Relaxed structures from a DFT study of the P vacancy at the P core of the 30° Shockley partial in InP (F-43m)

They can include metastable forms and reference structures, such as a clean host or a free molecule. Learned potentials proposed many of the starting structures, and made any amorphous part.

The defect in the dipole's cell (In288P287, net moment 1 μB), relaxed in r2SCAN:
575
Lattice="22.3452 -20.4671 0.9988 21.172 20.4671 -0.9253 0 0 16.707" pbc="T T T"
P 13.013 9.769 -0.407
P 27.527 9.798 -0.253
In 15.438 10.619 -0.28
In 29.919 10.687 -0.344
P 15.471 13.186 -0.255
P 17.886 6.368 -0.231
P 25.148 6.379 -0.193
In 20.305 7.214 -0.193
In 27.549 7.242 -0.25
P 20.289 9.772 -0.207
In 22.703 10.625 -0.201
P 22.715 13.181 -0.16
In 17.897 14.035 -0.174
In 25.124 14.039 -0.197
In 25.211 3.823 -0.13
P 17.969 16.596 -0.081
P 25.153 16.588 -0.108
In 20.397 17.464 -0.054
In 22.929 0.41 0.022
In 27.993 -2.992 0.241
In 13.501 -3.003 0.27
P 30.533 -7.248 0.393
In 11.148 -6.377 0.427
P 11.117 -3.84 0.38
P 32.979 -3.758 0.38
In 32.952 -6.345 0.488
P 8.754 -7.239 0.626
In 6.374 -2.996 0.756
In 35.42 -2.938 0.846
P 6.405 -0.457 1.034
In 4.077 0.453 0.999
P 42.949 -0.442 1.101
In 40.554 0.421 1.157
P 35.612 -0.398 1.262
P 4.427 2.988 1.26
In 6.904 3.755 1.345
P 6.941 6.333 1.429
In 35.926 3.9 1.515
P 35.971 6.447 1.551
In 9.373 7.17 1.612
P 9.721 -0.513 1.692
P 11.885 2.918 1.74
P 33.524 3.126 1.691
In 31.147 7.307 1.704
P 31.133 9.851 1.725
In 11.8 10.65 1.663
In 14.287 3.807 1.85
P 14.246 6.37 1.763
P 28.766 6.395 1.829
In 16.666 7.217 1.848
P 16.658 9.779 1.82
In 26.314 10.631 1.845
P 19.168 2.966 1.945
In 28.82 3.836 1.9
P 21.521 6.366 1.902
In 23.932 7.218 1.897
P 23.907 9.774 1.886
In 19.078 10.626 1.879
P 19.1 13.187 1.917
P 26.31 13.182 1.883
In 21.517 14.042 1.935
P 31.269 -0.46 1.995
P 26.427 2.967 1.96
In 21.582 3.81 1.967
P 21.576 16.601 2.031
In 23.992 17.47 2.004
P 16.873 -0.431 2.115
P 24.173 -0.449 2.105
In 12.046 0.367 2.084
In 19.287 0.413 2.1
In 26.569 0.413 2.08
P 21.928 -3.843 2.248
P 19.53 -17.488 2.292
In 21.944 -16.626 2.252
P 22.011 -14.068 2.335
In 24.431 -13.222 2.345
P 19.586 -7.24 2.341
In 21.997 -6.397 2.331
In 17.075 -2.979 2.268
In 24.339 -3.001 2.265
In 33.511 0.66 2.329
In 17.206 -13.187 2.392
P 24.451 -10.661 2.37
P 17.205 -10.636 2.412
In 19.615 -9.794 2.368
In 26.876 -9.828 2.419
P 26.862 -7.265 2.383
In 14.742 -6.385 2.42
P 29.235 -3.852 2.358
P 14.684 -3.836 2.369
In 31.651 -2.965 2.401
In 9.894 -2.94 2.446
In 12.361 -9.749 2.535
P 12.325 -7.191 2.542
In 29.282 -6.413 2.461
P 31.735 -10.713 2.56
P 34.168 -7.235 2.602
In 7.539 -6.424 2.73
In 36.602 -6.411 2.823
P 7.55 -3.889 2.807
P 36.663 -3.847 2.914
In 39.112 -3.015 3.016
P 2.972 -0.437 3.117
In 7.814 0.408 3.059
P 39.369 -0.463 3.236
In 0.584 0.428 3.165
In 36.984 0.378 3.334
P 8.112 2.938 3.471
P 37.1 2.961 3.561
In 34.771 7.299 3.648
P 10.587 6.303 3.736
In 10.577 3.715 3.761
In 32.379 3.995 3.809
P 32.348 6.521 3.794
In 13.002 7.201 3.832
P 13.011 9.779 3.773
In 29.928 10.662 3.835
P 17.888 6.367 3.949
In 27.555 7.237 3.922
P 27.527 9.79 3.923
In 15.436 10.627 3.899
P 15.463 13.194 3.924
P 15.523 2.962 3.966
P 30.039 2.968 3.97
In 17.944 3.808 4.023
In 25.213 3.817 4.042
P 25.153 6.373 3.981
In 20.305 7.215 3.986
P 20.288 9.774 3.969
In 22.702 10.627 3.976
P 22.715 13.186 4.017
In 17.89 14.035 4.009
In 25.124 14.046 3.984
In 30.123 0.389 4.123
P 22.812 2.962 4.061
P 17.951 16.595 4.111
P 25.173 16.604 4.076
In 20.376 17.46 4.13
P 27.738 -0.459 4.202
P 20.561 -0.441 4.174
In 15.617 0.409 4.192
In 22.96 0.409 4.181
P 23.135 -17.48 4.339
In 25.563 -16.622 4.348
P 18.311 -3.84 4.345
In 20.711 -2.992 4.327
P 13.18 -0.432 4.294
In 18.323 -16.628 4.39
P 25.637 -14.064 4.439
In 20.806 -13.213 4.428
P 23.214 -7.251 4.426
In 18.374 -6.393 4.427
P 25.568 -3.857 4.371
In 13.445 -2.975 4.438
In 27.984 -3.005 4.419
P 18.395 -14.067 4.465
In 28.072 -13.239 4.503
P 20.819 -10.654 4.454
P 28.101 -10.67 4.518
In 16.001 -9.792 4.508
In 23.235 -9.809 4.454
P 15.972 -7.244 4.487
In 25.633 -6.415 4.459
P 32.994 -3.739 4.547
P 13.591 -10.625 4.586
In 30.528 -9.818 4.628
P 30.539 -7.239 4.567
In 11.105 -6.322 4.638
P 11.023 -3.742 4.63
In 32.957 -6.329 4.66
P 8.737 -7.259 4.804
In 6.417 -3.017 4.931
In 35.462 -2.979 5.014
In 33.596 0.655 5.141
P 6.645 -0.459 5.151
In 4.24 0.432 5.189
P 42.888 -0.447 5.306
In 40.503 0.425 5.369
P 4.431 2.987 5.437
P 35.842 -0.473 5.469
In 6.869 3.833 5.522
P 6.931 6.39 5.614
In 35.957 3.911 5.663
P 35.978 6.458 5.723
In 9.37 7.197 5.793
In 11.801 10.663 5.841
P 11.836 2.883 5.929
P 33.573 3.106 5.866
P 14.232 6.351 5.944
In 31.142 7.298 5.905
P 31.133 9.837 5.915
In 14.268 3.783 6.028
In 28.815 3.831 6.036
P 28.76 6.388 6.006
In 16.657 7.207 6.023
P 16.653 9.771 5.995
In 26.312 10.622 6.019
P 19.19 2.969 6.121
P 26.422 2.964 6.137
In 21.598 3.815 6.141
P 21.528 6.37 6.078
In 23.937 7.218 6.068
P 23.905 9.773 6.061
In 19.074 10.619 6.055
P 19.099 13.18 6.092
P 26.302 13.174 6.064
In 21.514 14.038 6.112
P 16.959 -0.441 6.234
P 31.48 -0.386 6.202
In 19.352 0.416 6.244
P 21.573 16.597 6.203
In 23.984 17.472 6.178
P 24.157 -0.451 6.295
In 26.55 0.41 6.28
In 21.931 -16.619 6.431
P 21.929 -3.844 6.429
In 17.095 -2.991 6.421
In 24.34 -3.004 6.444
P 19.517 -17.483 6.47
P 22.008 -14.061 6.513
In 24.427 -13.208 6.526
P 24.453 -10.649 6.548
In 19.618 -9.794 6.546
P 19.586 -7.24 6.52
In 21.998 -6.399 6.509
P 14.706 -3.862 6.483
P 29.263 -3.827 6.53
In 12.091 0.383 6.505
In 17.216 -13.187 6.565
P 17.208 -10.637 6.591
In 26.88 -9.815 6.598
P 26.873 -7.25 6.56
In 14.756 -6.411 6.575
In 29.296 -6.395 6.635
In 31.681 -2.918 6.569
P 31.735 -10.692 6.74
In 12.376 -9.812 6.682
P 12.356 -7.269 6.66
P 34.169 -7.224 6.778
In 7.533 -6.451 6.913
In 9.925 -3.094 6.874
In 36.605 -6.413 7.014
P 7.529 -3.909 7.016
P 36.659 -3.85 7.119
In 39.101 -2.999 7.208
P 2.987 -0.434 7.248
In 0.601 0.432 7.308
In 7.66 0.443 7.329
P 39.326 -0.444 7.468
In 36.944 0.466 7.571
P 8.087 2.963 7.622
P 9.926 -0.63 7.735
P 37.107 3.018 7.748
In 34.766 7.293 7.826
P 10.579 6.311 7.911
P 13.012 9.78 7.948
In 10.566 3.727 7.958
In 32.366 3.907 7.952
P 32.36 6.457 7.971
In 12.999 7.204 8.011
In 29.912 10.647 8.014
P 15.556 2.967 8.133
P 30.006 3.001 8.144
P 17.897 6.382 8.123
In 27.546 7.224 8.099
P 20.289 9.778 8.147
P 27.517 9.776 8.1
In 15.44 10.62 8.078
P 15.475 13.186 8.103
In 30.199 0.458 8.239
P 22.81 2.962 8.243
In 17.966 3.828 8.192
In 25.212 3.818 8.218
P 25.143 6.371 8.16
In 20.314 7.222 8.161
In 22.702 10.626 8.154
P 22.707 13.182 8.196
In 17.901 14.035 8.186
In 25.114 14.035 8.165
In 15.858 0.43 8.348
P 17.976 16.596 8.281
P 25.139 16.588 8.255
In 20.404 17.464 8.314
P 13.525 -0.496 8.423
P 20.539 -0.438 8.369
P 27.808 -0.441 8.363
In 22.94 0.408 8.367
P 23.133 -17.478 8.511
In 25.557 -16.617 8.522
P 18.304 -3.839 8.521
P 25.581 -3.848 8.549
In 20.706 -2.99 8.503
In 18.347 -16.615 8.578
P 18.4 -14.056 8.647
P 25.635 -14.06 8.614
In 20.812 -13.207 8.611
P 20.824 -10.649 8.633
In 23.241 -9.804 8.637
P 23.221 -7.246 8.605
In 18.369 -6.394 8.605
In 25.641 -6.409 8.637
In 13.556 -3.048 8.6
In 27.999 -2.993 8.587
In 28.064 -13.224 8.698
P 28.097 -10.659 8.704
In 15.992 -9.798 8.685
P 15.964 -7.248 8.664
P 30.534 -7.238 8.748
P 32.975 -3.75 8.727
P 13.577 -10.624 8.78
In 30.526 -9.817 8.812
In 11.184 -6.568 8.809
In 32.954 -6.34 8.84
P 11.233 -4.058 8.791
P 8.744 -7.284 8.979
In 6.361 -3.015 9.12
In 35.419 -2.966 9.193
P 6.407 -0.458 9.338
In 4.075 0.457 9.398
P 42.974 -0.445 9.494
In 40.583 0.423 9.535
P 35.658 -0.417 9.618
P 4.411 2.996 9.616
In 6.867 3.815 9.703
P 6.928 6.374 9.799
In 35.963 3.917 9.862
P 35.973 6.459 9.906
P 9.992 -0.651 9.978
In 9.37 7.18 9.981
In 11.8 10.65 10.021
P 11.894 2.904 10.077
P 33.547 3.156 10.07
P 14.248 6.371 10.115
In 31.142 7.302 10.059
P 31.132 9.843 10.091
In 14.3 3.81 10.19
In 28.808 3.841 10.241
P 28.76 6.396 10.187
In 16.669 7.219 10.202
In 23.935 7.225 10.249
P 16.661 9.78 10.177
P 23.91 9.78 10.24
In 19.082 10.627 10.236
In 26.317 10.634 10.196
P 26.319 13.187 10.236
P 19.181 2.971 10.303
P 26.421 2.968 10.314
In 21.591 3.819 10.32
P 21.526 6.374 10.258
P 19.107 13.188 10.276
In 21.525 14.043 10.299
P 31.305 -0.454 10.405
In 12.273 0.383 10.438
In 26.567 0.414 10.429
P 21.592 16.602 10.396
In 24.01 17.474 10.379
P 16.961 -0.438 10.493
P 24.172 -0.447 10.461
In 19.352 0.42 10.464
In 33.545 0.676 10.505
In 21.951 -16.623 10.618
P 21.929 -3.839 10.604
In 17.119 -2.989 10.616
In 24.342 -3 10.619
P 19.538 -17.484 10.652
P 22.013 -14.064 10.695
In 17.213 -13.183 10.745
In 24.434 -13.219 10.713
P 24.452 -10.658 10.731
In 19.616 -9.791 10.721
P 26.864 -7.259 10.744
P 19.586 -7.237 10.695
In 21.998 -6.395 10.684
P 14.74 -3.875 10.695
P 29.241 -3.842 10.713
P 17.205 -10.633 10.769
In 26.877 -9.825 10.79
In 14.765 -6.421 10.767
In 29.285 -6.408 10.817
In 9.995 -3.12 10.789
In 31.666 -2.984 10.767
P 31.733 -10.705 10.921
In 12.379 -9.814 10.904
P 12.366 -7.272 10.932
P 34.169 -7.235 10.956
In 7.548 -6.422 11.079
In 36.605 -6.42 11.18
P 7.583 -3.879 11.152
P 36.664 -3.853 11.267
In 7.869 0.38 11.268
In 39.114 -3.021 11.373
P 3.027 -0.439 11.528
P 39.365 -0.466 11.597
In 0.629 0.426 11.552
In 37.001 0.411 11.68
P 8.15 2.901 11.757
P 37.115 2.98 11.918
In 34.777 7.293 12.015
In 10.608 3.675 12.135
P 10.592 6.271 12.085
P 13.011 9.764 12.128
In 32.344 4.009 12.162
P 32.347 6.528 12.151
In 13.001 7.183 12.192
In 29.927 10.685 12.192
P 15.522 2.955 12.314
P 30.015 2.986 12.327
P 17.889 6.368 12.303
P 25.152 6.383 12.336
In 20.307 7.219 12.342
In 27.552 7.252 12.277
P 20.297 9.778 12.326
P 27.53 9.806 12.278
In 15.434 10.618 12.257
In 22.712 10.637 12.335
P 15.463 13.187 12.282
In 25.154 14.064 12.345
P 22.811 2.968 12.417
In 17.943 3.81 12.377
In 25.208 3.827 12.395
P 22.739 13.197 12.375
In 17.89 14.03 12.365
P 25.237 16.623 12.432
In 15.683 0.41 12.548
In 22.963 0.415 12.541
In 30.093 0.421 12.487
P 17.953 16.591 12.466
In 20.38 17.455 12.487
P 13.278 -0.467 12.621
P 27.728 -0.459 12.556
P 20.569 -0.439 12.555
P 23.148 -17.481 12.703
In 25.578 -16.634 12.724
P 25.567 -3.853 12.729
P 18.317 -3.84 12.714
In 13.499 -3.011 12.743
In 20.716 -2.991 12.688
In 18.345 -16.617 12.75
P 18.394 -14.059 12.824
P 25.641 -14.074 12.805
In 20.807 -13.206 12.786
P 20.817 -10.648 12.811
In 23.233 -9.804 12.812
P 23.212 -7.246 12.783
In 18.378 -6.393 12.787
In 25.632 -6.411 12.818
In 27.985 -3.006 12.776
In 28.078 -13.259 12.899
P 28.101 -10.685 12.889
In 16.003 -9.79 12.87
P 15.976 -7.243 12.855
P 30.533 -7.243 12.925
P 32.987 -3.76 12.911
P 13.597 -10.635 12.974
In 30.523 -9.823 12.99
In 11.131 -6.351 12.998
In 32.955 -6.352 13.019
P 11.093 -3.785 12.973
P 8.746 -7.232 13.161
In 6.488 -2.972 13.304
In 35.447 -3.003 13.358
P 6.896 -0.44 13.542
In 4.412 0.395 13.572
P 42.884 -0.451 13.659
In 40.501 0.429 13.726
In 33.548 0.67 13.666
P 35.788 -0.468 13.769
P 4.478 2.959 13.794
In 6.945 3.703 13.89
In 35.969 3.916 14.022
P 6.96 6.294 13.979
P 35.976 6.458 14.091
In 9.377 7.171 14.143
P 33.562 3.134 14.207
In 11.8 10.648 14.195
P 11.782 2.692 14.274
P 14.207 6.281 14.293
In 31.137 7.319 14.259
P 16.644 9.745 14.349
P 31.133 9.858 14.268
In 14.202 3.685 14.377
In 28.794 3.852 14.401
P 21.536 6.379 14.433
P 28.757 6.406 14.36
In 16.63 7.172 14.377
In 23.946 7.239 14.424
P 23.932 9.799 14.417
In 19.066 10.607 14.41
In 26.341 10.675 14.375
P 19.1 13.17 14.446
P 26.372 13.239 14.419
P 19.185 2.971 14.477
P 26.411 2.97 14.488
In 21.595 3.822 14.498
In 21.518 14.034 14.464
In 24.003 17.466 14.521
P 16.939 -0.439 14.626
P 31.427 -0.411 14.55
In 19.335 0.419 14.619
In 26.529 0.416 14.632
P 21.586 16.593 14.553
P 24.144 -0.451 14.653
In 11.772 0.043 14.686
P 19.523 -17.482 14.83
In 21.94 -16.62 14.792
P 21.925 -3.843 14.792
In 17.082 -2.991 14.785
In 24.335 -3.002 14.803
P 22.007 -14.062 14.869
In 17.213 -13.182 14.925
In 24.426 -13.211 14.883
P 24.452 -10.652 14.903
In 19.615 -9.791 14.904
P 26.87 -7.254 14.916
P 19.582 -7.237 14.882
In 14.757 -6.384 14.937
In 21.994 -6.398 14.867
P 14.689 -3.838 14.861
P 29.257 -3.83 14.889
In 31.681 -2.951 14.94
P 17.205 -10.632 14.955
In 26.878 -9.819 14.959
P 12.355 -7.235 15.049
In 29.292 -6.4 14.994
P 31.734 -10.714 15.092
In 12.373 -9.781 15.058
P 34.166 -7.239 15.135
In 10.069 -2.584 15.07
In 7.607 -6.311 15.272
In 36.598 -6.412 15.365
P 7.707 -3.74 15.376
P 36.646 -3.844 15.47
In 39.092 -3.003 15.556
P 3.011 -0.44 15.561
In 0.621 0.432 15.64
P 39.279 -0.443 15.796
In 8.063 0.231 15.939
In 36.891 0.465 15.933
P 8.192 2.83 16.006
P 37.094 3.014 16.107
In 34.762 7.304 16.194
In 10.619 3.705 16.298
In 32.348 3.917 16.325
P 10.595 6.289 16.254
P 32.355 6.466 16.313
In 13.007 7.191 16.356
P 15.522 2.955 16.489
P 29.991 3.003 16.488
In 17.938 3.811 16.544
In 30.157 0.46 16.602
P 22.809 2.965 16.597
P 13.313 -0.473 16.736
P 20.525 -0.437 16.736
P 27.776 -0.444 16.703
In 15.69 0.408 16.68
P 23.153 -17.48 16.863
In 18.336 -16.617 16.932
In 25.585 -16.63 16.87
P 18.287 -3.832 16.89
P 25.577 -3.85 16.902
In 20.693 -2.989 16.864
P 18.395 -14.059 17.002
P 25.643 -14.071 16.961
In 28.082 -13.26 17.038
In 20.807 -13.208 16.964
P 20.822 -10.651 16.987
In 15.987 -9.781 17.046
In 23.237 -9.805 16.988
P 15.953 -7.229 17.032
P 23.218 -7.248 16.958
In 18.361 -6.386 16.967
In 25.637 -6.409 16.991
P 28.102 -10.687 17.05
P 13.574 -10.61 17.145
In 30.525 -9.828 17.16
